DFT results

| Formula | Space group | System | Method | Theoretical band gap [eV] |
|---|---|---|---|---|
| hexagonal Zr3CoNi2Al3 | #189 | (10-10) surface, slab thickness = 17.6 Å | HSE | 0.00 |